Calculated properties

- SnTe3 in P4/nmm, on the lattice of PbTe3: DFT (r2SCAN) mean NN distance 3.131 Å, mean Sn-site bond distance (CN = 6) 3.176 Å
- Pt2VS6 in C2/m, on the lattice of Pt2TaS6: rVV10 mean NN distance 2.426 Å, mean V-site bond distance (CN = 6) 2.432 Å
- Ti3MoSi4 in Pmmm, +3% biaxial strain in the (001) plane, other dimensions held: DFT (r2SCAN) mean NN distance 2.607 Å, minimum first-shell distance around Ti 2.601 Å, d_max from Ti to its first coordination shell 2.934 Å
- V2O5 in C2/c, on the lattice of Ta2O5: DFT (r2SCAN) mean NN distance 1.696 Å, mean V-site bond distance (CN = 6) 2.007 Å
- LiIrNiGa in F-43m, on the lattice of MgIrNiGa: DFT (PBEsol) mean NN distance 2.592 Å, mean Li-site bond distance (CN = 8) 2.592 Å
- famatinite Cu3SbS4 in I-42m, +1.6% uniaxial strain along [110], other dimensions held: DFT (r2SCAN) mean NN distance 2.319 Å, minimum first-shell distance around S 2.298 Å, d_max from S to its first coordination shell 2.454 Å
- NbRuCo4 in F-43m, +1.5% biaxial strain in the (111) plane, other dimensions held: DFT (PBEsol) mean NN distance 2.467 Å, minimum first-shell distance around Co 2.331 Å, d_max from Co to its first coordination shell 2.374 Å
- AuRhSe2 in P6_3/mmc, +6.75% shear strain between [0001] and [11-20]: hybrid DFT (HSE06) mean NN distance 2.436 Å, minimum first-shell distance around Au 2.425 Å, d_max from Au to its first coordination shell 2.425 Å
- MgSn3O4 in I4mm, +3.6% shear strain between [110] and [001]: r2SCAN+D3(BJ) mean NN distance 2.119 Å, minimum first-shell distance around Sn 2.180 Å, d_max from Sn to its first coordination shell 2.276 Å
- Bi2AsSe2 in C2/m, on the lattice of Sb2AsSe2: r2SCAN+D3(BJ) mean NN distance 2.659 Å, mean first-shell distance at the Bi site 2.839 Å
- MgHgCd2Te4 in R3m, on the lattice of MgHgZn2Te4: hybrid DFT (HSE06) mean NN distance 2.735 Å, mean Cd-site bond distance (CN = 4) 2.752 Å
- Y4SiGeSe2 in Cmmm, on the lattice of Y4SiGeTe2: DFT (r2SCAN) mean NN distance 2.998 Å, mean Se-site bond distance (CN = 6) 3.013 Å
- H4GeNBr3 in R3, on the lattice of H4GeNCl3: HSE06+D3 mean NN distance 1.634 Å, mean Br-site bond distance (CN = 2) 2.425 Å
- zircon-type ScVO4, -3.6% uniaxial strain along [001], other dimensions held: hybrid DFT (HSE06) mean NN distance 1.756 Å, minimum first-shell distance around Sc 2.129 Å, d_max from Sc to its first coordination shell 2.293 Å
- ordered GaSb0.5P1.5 in P3m1, on the lattice of Ga2AlP3: DFT (PBEsol) mean NN distance 2.328 Å, mean Sb-site bond distance (CN = 4) 2.563 Å
- SrMoFeP2 in I-4m2, spins 120° spiral: DFT (PBEsol) mean NN distance 2.513 Å
- RbGeTe2 in I4/mcm, on the lattice of RbSnTe2: DFT (r2SCAN) mean NN distance 3.047 Å, mean Ge-site bond distance (CN = 4) 2.806 Å
- A15 Zr3Au, -3% biaxial strain in the (110) plane, other dimensions held: DFT (r2SCAN) mean NN distance 2.772 Å, minimum first-shell distance around Au 2.988 Å, d_max from Au to its first coordination shell 3.080 Å
- Sc3Ni2Ag in P4/mmm, on the lattice of Sc3Pd2Ag: DFT (r2SCAN) mean NN distance 2.851 Å, mean Ni-site bond distance (CN = 8) 2.822 Å
- ordered Sn0.25Si0.75O2 in Immm, -2.25% uniaxial strain along [100], other dimensions held: DFT (r2SCAN) mean NN distance 1.778 Å, minimum first-shell distance around Si 1.737 Å, d_max from Si to its first coordination shell 1.968 Å
- MnFe2Sn in P4/mmm, on the lattice of MnFe2Al: DFT (PBEsol) mean NN distance 2.428 Å, mean Sn-site bond distance (CN = 8) 2.432 Å
- Co5AlCu in I4mm, +1.6% biaxial strain in the (001) plane, other dimensions held: DFT (PBEsol) mean NN distance 2.444 Å, minimum first-shell distance around Al 2.480 Å, d_max from Al to its first coordination shell 2.597 Å
- MgCdGe in F-43m, +2.25% uniaxial strain along [111], other dimensions held: DFT (r2SCAN) mean NN distance 2.787 Å, minimum first-shell distance around Cd 2.788 Å, d_max from Cd to its first coordination shell 2.829 Å
- Pb2Mg6Se4Te3S in Fmm2, -3% biaxial strain in the (001) plane, other dimensions held: hybrid DFT (HSE06) mean NN distance 2.595 Å, minimum first-shell distance around Te 2.708 Å, d_max from Te to its first coordination shell 3.022 Å
- Fe in Fm-3m, +3.6% shear strain between [001] and [110]: DFT (PBEsol) mean NN distance 2.376 Å, minimum first-shell distance around Fe 2.376 Å, d_max from Fe to its first coordination shell 2.437 Å
- Au2Ag3 in Immm, +3.6% shear strain between [010] and [100]: DFT (r2SCAN) mean NN distance 2.873 Å, minimum first-shell distance around Ag 2.872 Å, d_max from Ag to its first coordination shell 2.957 Å
- Pb3Au2Zn2P4 in P-3m1, +2.4% shear strain between [11-20] and [0001]: DFT (r2SCAN) mean NN distance 2.619 Å, minimum first-shell distance around Pb 3.047 Å, d_max from Pb to its first coordination shell 3.603 Å
- GeSi2O6 in C222, +1.6% biaxial strain in the (001) plane, other dimensions held: DFT (r2SCAN) mean NN distance 1.634 Å, minimum first-shell distance around Si 1.620 Å, d_max from Si to its first coordination shell 1.622 Å
- Co3BSn in Pm-3m, +0.75% shear strain between [001] and [110]: DFT (r2SCAN) mean NN distance 2.073 Å, minimum first-shell distance around B 1.915 Å, d_max from B to its first coordination shell 1.915 Å
- La4AgAuGe4 in Cm, on the lattice of La4AgAuSi4: DFT (PBEsol) mean NN distance 2.766 Å, mean first-shell distance at the Ge site 2.548 Å
- MnP-type RhGe, +2.25% shear strain between [010] and [001]: DFT (r2SCAN) mean NN distance 2.475 Å, minimum first-shell distance around Rh 2.475 Å, d_max from Rh to its first coordination shell 2.557 Å
- Rb2SBr4 in I4/mmm, +4.5% shear strain between [100] and [001]: hybrid DFT (HSE06) mean NN distance 2.790 Å, minimum first-shell distance around Rb 3.522 Å, d_max from Rb to its first coordination shell 3.634 Å